## breyite (calcium metasilicate), Na substituting for Ca (site 3 of 3), 1 of 6 replaced
HSE06 results
ΔE_sub: 5.39 eV

## SrTl2O2 in No. 166, Hg substituting for Tl, 1 of 14 replaced
rVV10 results
ΔE_sub: 1.36 eV

## Ti4SnTe8 in No. 166, Sb substituting for Te (4-fold site), 1 of 16 replaced
r2SCAN+D3(BJ)-ATM results
remark: doubtful
ΔE_sub: 0.70 eV

## InGa2Al2Sb5 in No. 8, Si substituting for Ga (site 1 of 2), 1 of 6 replaced
LDA results
remark: doubtful: it includes the strain energy of another functional's geometry
ΔE_sub: 1.12 eV

## Rh2Pt9Au in No. 123, Ag substituting for Rh, 1 of 4 replaced
LDA results
remark: doubtful: it includes the strain energy of another functional's geometry
ΔE_sub: 0.18 eV

## Mg2HfCu9 in No. 166, Co substituting for Cu (site 1 of 3), 1 of 36 replaced
r2SCAN results
remark: doubtful: it includes the strain energy of another functional's geometry
ΔE_sub: 0.78 eV

## Ca3In12Sn in No. 123, Mg substituting for In (site 3 of 5), 1 of 24 replaced
PBEsol results
ΔE_sub: 0.13 eV

## Si7CGe6 in No. 146, B substituting for Si (site 3 of 3), 1 of 14 replaced
PBEsol results
ΔE_sub: 0.78 eV

## Fe4Al3Ge in P4/mmm, Zn substituting for Al (site 2 of 2), 1 in 12
PBEsol results
ΔE_sub: 1.21 eV

## CoGaSn in F-43m, Pb substituting for Ga, 1 in 8
r2SCAN results
ΔE_sub: 1.21 eV

## tetradymite-type Sb2SeTe2, Ge substituting for Te, 1 of 14 replaced
PET-OMAD-S+D3(BJ) (machine-learned potential) results
ΔE_sub: 0.82 eV

## Au13In3 in No. 187, Mg substituting for In (site 1 of 2), 1 of 6 replaced
r2SCAN results
remark: doubtful
ΔE_sub: -1.08 eV

## Pt5Se6Te4 in No. 164, Ga substituting for Pt (next to 3 Se and 3 Te), 1 of 20 replaced
r2SCAN+SOC results
remark: doubtful: it includes the strain energy of another functional's geometry
ΔE_sub: -0.08 eV

## Mg2Cd2S3Te in No. 160, Bi substituting for Te, 1 of 4 replaced
MACE-MPA-0 (machine-learned potential) results
ΔE_sub: 2.33 eV

## GeSb4Se7 in P-3m1, Br substituting for Se (site 3 of 4), 1 in 28
r2SCAN+rVV10 results
ΔE_sub: 0.16 eV

## Au7AgIn6Sn2 in Pmm2, Zn substituting for Sn (next to 2 Ag and 5 Au), 1 in 4
r2SCAN results
ΔE_sub: -0.08 eV

## LaCoNiAs2 in No. 67, P substituting for As (4-fold site), 1 of 12 replaced
LDA results
remark: doubtful: it includes the strain energy of another functional's geometry
ΔE_sub: -0.62 eV

## Ag4Al7 in No. 1, Zn substituting for Ag (site 2 of 4), 1 of 12 replaced
r2SCAN results
remark: doubtful
ΔE_sub: -0.01 eV

## Hf3ZrTiSe10, Cl substituting for Se (site 2 of 10) in a sheet, 1 of 20 replaced
vdW-DF-cx results
remark: doubtful: it includes the strain energy of another functional's geometry
ΔE_sub: -0.85 eV

## InAl2P3 in P3m1, Zn substituting for Al (site 4 of 4), 1 in 16
PBEsol results
ΔE_sub: 1.24 eV

## Pb2CdSnTe4 in No. 99, Bi substituting for Te (next to 1 Cd, 1 Pb and 4 Sn), 1 of 16 replaced
r2SCAN+SOC results
remark: doubtful: it includes the strain energy of another functional's geometry
ΔE_sub: 1.05 eV

## Ni2Zr2Ge3 in No. 11, Au substituting for Ni, 1 of 8 replaced
PBEsol results
ΔE_sub: 1.18 eV

## InGa3N3As in Cm, P substituting for N (next to 3 Ga and 1 In), 1 in 12
r2SCAN results
ΔE_sub: -0.23 eV

## Pb8S6SeTe in P2/m, Bi substituting for Pb (site 3 of 4), 1 in 16
HSE06 results
remark: doubtful: it includes the strain energy of another functional's geometry
ΔE_sub: 1.23 eV